ωB97M-V//ωB97X-D3(BJ) predicts that the gas-phase dissociative ionization e⁻ + Ta(NtBu)H2 → Ta(NtBu)H + H⁺ + 2 e⁻ (remark: not checked against measurements; a ground state's spin is unsure; spin-contaminated; lacks the spin-orbit correction) has a minimum energy thermochemically required for the reaction at 0 K of 16.82 eV.

B3LYP-D4/C-PCM predicts that the first intermediate in the aqueous cleavage of the Si-O bond of Si(OH)2-O in the ring Si(OH)2O(Si(OH)2O)3 (a cluster model of SiO2) by HF2⁻ (3 further explicit waters, etchant at 1 mol/L, associative path; at this point: adduct) has a Si–O distance to the leaving group of 1.647 Å, a d(Si–F) of the new bond of 1.734 Å and an angle between the newly bound group and the leaving group at the reaction center of 92 deg.

PBEsol on HSE06 geometries gives interstitial N in BN (space group F-43m) (charge 0, spin 1/2, about D2 symmetry, nucleus: B with 4 N at 1.44 to 1.60 Å, 1.44 Å from the atom with the most spin, mean of 4 alike) a ¹¹B Fermi contact term A_iso of 13.7 MHz, a dipolar hyperfine coupling T of ¹¹B (A∥ = a_iso + 2T) of 4.52 MHz, a nuclear quadrupole coupling constant of ¹¹B of 0.69 MHz and a net spin within the atom's Voronoi cell of 0.019 electrons.

RPBE gives the Σ5 (430)/(100)[001] asymmetric tilt grain boundary in bcc Ta (remark: the same calculation in r2SCAN missed its lab check) a grain-boundary energy, γ_GB of 1.468 J/m².

ωB97M(2)//PBE0-D3(BJ) gives the gas-phase reaction Sn(OEt)4 + HF → SnF(OEt)3 + EtOH (remark: not checked against measurements; the saddle lies below the separated products; the reactants first form a complex; the barrier from the reactants' complex may be much higher) a H_TS − ΣH(separated reactants) at 298 K, one step of -31.0 kJ mol⁻¹.

r²SCAN+rVV10 predicts that the band of the antisymmetric C-H stretch of CH3 bonded to C (the higher in wavenumber of 2 such; 2 modes per cell) at the reacting site after the step O-H* + Hf(MeCp)2Me(OMe) → O-Hf(MeCp)2(OMe)* + CH4 on SiO2(101) (α-cristobalite, 4.9 single silanols/nm²) (1.6 nm² cell) (remark: not checked against measurements; the product may have lower forms) has an absolute IR intensity A per cell (E-field perpendicular to the surface) of 1.4 km/mol.

r²SCAN on r²SCAN+rVV10 geometries gives a surface Ir atom (bonded to 9 Ir, and to Ta of the adsorbate; 0.1 Å above the adsorbate-free surface's top heavy atom) beside intact adsorbed Ta(NMe2)5 on Ir(111) (clean surface) (coverage 0.98 per nm²) (remark: partly dissociated, with a bond stretched by over 18%) a Bader charge on Ir in the ground state of -0.34 e and a final-state partial charge on Ir from Bader analysis, including the charge of the core hole of -0.47 e.

PBE0-D3(BJ)//ωB97X-D3(BJ) predicts that TaBr5 + AlH(CH3)2 → TaHBr4 + Al(CH3)2Br (gas-phase ligand exchange) (remark: not checked against measurements) has a molar reaction enthalpy Δ_rH at T = 298 K of -57.4 kJ mol⁻¹.

B3LYP-D4/C-PCM predicts that the second intermediate in the aqueous cleavage of the Si-O bond of SiF2-O in the ring SiF2O(SiH2O) (a cluster model of strained SiO2) by water (3 further explicit waters, in pure water, associative path; at this point: adduct) has a Si–O distance to the leaving group of 1.700 Å.

rev-vdW-DF2 predicts that the surface reaction Ni(acac)2(ads) → Ni(CH3C(O)CHC(CH2)O)(acac)(ads) + H(ads) on Ni(111) (acac: acetylacetonate) (remark: this method puts whole depositions too far uphill) has a ΔE_rxn (species adsorbed separately) of -0.30 eV.

HSE gives a Si atom occupying a Ti lattice site (Si_Ti) in cubic strontium titanate (remark: a further charge may be stable) a lowest stable net charge of 0.00 e.

optB88-vdW//rev-vdW-DF2 predicts that the reaction Ru(chd)(CO)3* → Ru(CO)3* + chd* on Ru(10-11) (chd: 1,3-cyclohexadiene) (remark: the same calculation in rev-vdW-DF2 missed its lab check; the saddle has no imaginary mode on a rigid slab; the barrier may be too low, as DFT didn't follow the whole path; an earlier saddle may be higher) has an activation energy from the adsorbed reactant of 0.21 eV and an energy of the activated complex relative to the reactant in the gas phase of -3.97 eV.

ωB97M-V//r²SCAN+rVV10 predicts that the etch step (*Si)SiCl3 → *SiCl + SiCl2(g) (SiCl2 leaving; once the site has reacted with 2 Cl2; Ge in place of one of the site's Si neighbours) on Cl-terminated Si(100)-(2×1), one Cl per dimer atom (1.18 nm² cell) (remark: r2SCAN+rVV10 missed its lab check on barriers; includes the strain of a crowded layer) has a ΔE‡ of 0.96 eV, a reverse reaction barrier with the products still adsorbed of 0.26 eV and a max_(i<j) (E_j − E_i) along the reaction path, including desorption of 0.96 eV.

r²SCAN on r²SCAN+rVV10 geometries predicts that a C atom (bonded to 4 C) of gaseous neopentane (isolated molecule) has a Bader charge on C in the ground state of 0.11 e and a final-state partial charge on C from Bader analysis, including the charge of the core hole of -1.01 e.

HSE gives the (112) twin interface in monoclinic HfO2 (remark: from thin grains and few k-points, so it can be tenths of an eV off; the two grains' band edges are offset, which narrows the gap; a lower structure may exist) a calculated E_g of 5.83 eV, a highest occupied level relative to the bulk valence band maximum of -0.03 eV and a lowest unoccupied level measured from the bulk CBM of 0.15 eV.

scalar-relativistic ωB97M-V predicts that an isolated pair of neutral S and Cl atoms (lowest electronic state found, relative to the separate atoms) (remark: not checked against measurements) has a pair interaction energy at an interatomic distance of 1 Å of 74.90 eV, a pair interaction energy at an interatomic distance of 1.1 Å of 45.84 eV, a pair interaction energy at an interatomic distance of 1.2 Å of 26.90 eV, a pair interaction energy at an interatomic distance of 1.3 Å of 14.85 eV, a pair interaction energy at an interatomic distance of 1.4 Å of 7.304 eV and a pair interaction energy at an interatomic distance of 1.5 Å of 2.652 eV.

rev-vdW-DF2 predicts that H in place of one Rh atom 4.3 Å below the Rh(111) surface (H sits at the side of the vacancy, whose formation is included) has a height of H relative to the top atomic plane of the clean surface of -4.71 Å, an off-site relaxation distance of hydrogen of 1.24 Å, a shortest H–Rh distance of 1.82 Å, an atoms-in-molecules (AIM) charge of hydrogen of -0.07 e and a maximum atomic displacement d_max in the host of 0.06 Å.

LAK on r²SCAN geometries predicts that an In atom (bonded to 5 O; 3.58 Å from the defect) at an O vacancy holding two H (charge +2; as one H on metal and a hydroxyl; the missing O was bonded to 4 In; nearest metals In at 2.1 Å, In at 2.5 Å, In at 2.8 Å, In at 2.9 Å and In at 3.5 Å) in amorphous In2O3 (a-In2O3) (remark: such values missed their lab check, which had only other elements; a learned potential made the glass; the sign means little, as η is near 1) has a quadrupole coupling constant C_Q of ¹¹⁵In of 160 MHz.

optB88-vdW//r²SCAN+rVV10 gives the reaction Hf(NMe2)4 → Hf(NMe2)3* + NMe2* (Hf(NMe2)4 = tetrakis(dimethylamido)hafnium) on bare WC(0001), ending in W (0.88 nm² cell) (remark: r2SCAN+rVV10 missed its lab check on barriers; crowded by its periodic images) an activation barrier relative to the adsorbed state of 0.99 eV and an energy of the transition state with respect to the separated reactants of -2.61 eV.

HSE06 on r²SCAN geometries predicts that an O atom (bonded to 1 In, 1 Ga and 2 Zn at 1.86 to 2.18 Å) in low-density amorphous structure of InGaZnO4 at 5.53 grams per cubic centimetre (defect-free, quenched sample 6) (remark: such values missed their lab check; a learned potential made the glass) has a ¹⁷O QCC (C_Q) of -2.73 MHz.

B2GP-PLYP-D3(BJ)//ωB97X-D3(BJ) gives the gas-phase dissociation ZrCl3(OiPr) → ZrCl3 + OiPr (remark: not checked against measurements) a bond dissociation energy (BDE) at 0 K of 5.26 eV.

ωB97M-V without VV10//ωB97X-D3(BJ) predicts that gaseous Ta(tBu)Cl4 (name: (tert-butyl)tetrachlorotantalum) has a total dipole moment of 2.90 D.

HSE06+rVV10 on r²SCAN+rVV10 geometries predicts that In adatom on free-standing 1L 1H-WSe2 with a WSe6 nanopore (one W and all six Se bonded to it absent) (remark: the same calculation in r2SCAN+rVV10 missed its lab check; the empty opening is metastable) has an E_sheet + E_free atom − E_sheet+atom at the most stable site of 6.15 eV and a relative energy of the deepest site (zero: adatom on pristine sheet) of -5.27 eV.

transition-state theory on optB88-vdW//r²SCAN+rVV10 (no better than guessing on published processes) predicts that the initial uptake of bis(ethylbenzene)molybdenum after the inhibitor bis(dimethylamino)dimethylsilane (100 Pa; a layer with a one-molecule gap in each cell wherever it stays) on bare Mo(110) versus amorphous Si3N4 with 4.3 NH2 and 4.3 NH per nm² (precursor at 10 Pa) (remark: r2SCAN+rVV10 missed its lab check on sticking probabilities; first steps on ideal surfaces, not a film's selectivity; one patch of a glass that a learned potential made; the slab has a lower form; this approach missed its lab check on selectivity; uptake on Mo(110) may be too high; uptake on Si3N4 is rough) has a base-10 logarithm of the uptake rate on Mo(110) relative to Si3N4 at 150 °C of 14.7, a base-10 logarithm of the uptake rate on Mo(110) relative to Si3N4 at 250 °C of 13.2 and a base-10 logarithm of the uptake rate on Mo(110) relative to Si3N4 at 350 °C of 12.2.

PBE0-D3(BJ)//ωB97X-D3(BJ) predicts that the gas-phase dissociative electron attachment e⁻ + COS → CS⁻ + O (remark: not checked against measurements) has a minimum energy thermochemically required for the reaction at 0 K of 6.92 eV.

rev-vdW-DF2 gives NO2 on an otherwise clean Cu(111) surface (coverage 1.14 per nm², intact) a shortest O_ads–Cu_surf bond distance of 2.03 Å.

ωB97M-V//ωB97X-D3(BJ) gives the gas-phase dissociative ionization e⁻ + MoH2 → MoH + H⁺ + 2 e⁻ (remark: not checked against measurements) a minimum energy thermochemically required for the reaction at 0 K of 15.89 eV.

optB86b-vdW gives a 5-layer stack of WS2 in AbA BcB CbC AcA CaC stacking (sites lettered from the bottom, anions in capitals) (remark: not checked against measurements) a perpendicular separation of neighbouring atomic planes across the gap between layers 1 and 2 from the bottom of 3.067 Å, a perpendicular separation of neighbouring atomic planes across the gap between layers 2 and 3 from the bottom of 3.073 Å, a perpendicular separation of neighbouring atomic planes across the gap between layers 3 and 4 from the bottom of 3.066 Å and a perpendicular separation of neighbouring atomic planes across the gap between layers 4 and 5 from the bottom of 3.075 Å.

r²SCAN+rVV10 gives single Al atom on suspended pristine single-layer 1H-WSe2, 4% biaxial tension applied (at its deepest site) a normal distance to the central plane of the 2D layer of 0.00 Å, an electrons lost by Al according to Bader charge analysis of 1.97 e, a Hirshfeld spin population of Al, N↑ − N↓ of 0.01 μ_B, a spin moment of the whole cell (N↑ − N↓) of 1 μ_B, a shortest Al-Se distance of 2.38 Å and a shortest Al-W distance of 2.49 Å.

r²SCAN gives Ru37Ta37N26 (amorphous) (without spin) (remark: not checked against measurements; a learned potential made the glass) a specific mass of 13.24 g/cm3 and a density of states at the Fermi level of 0.48 states/(eV atom).

r²SCAN+rVV10//rev-vdW-DF2 gives NHN(ads) on Mo(321) (remark: the same calculation in rev-vdW-DF2 missed its lab check) an E_form using NH3 gas and H2 gas as references of 0.12 eV.

r²SCAN with HSE06 band edges predicts that a Re atom occupying a Si lattice site (Re_Si) in sinoite (disilicon dinitride oxide) (in the growth that favours it most, with chemical potentials relative to the elements of 0 eV for Re and -1.69 eV for Si) (remark: the defect may not keep this charge in a larger cell; an unsure finite-size correction; not checked against measurements) has a defect formation energy of the -5 charge state for E_F at the valence band edge of 33.71 eV.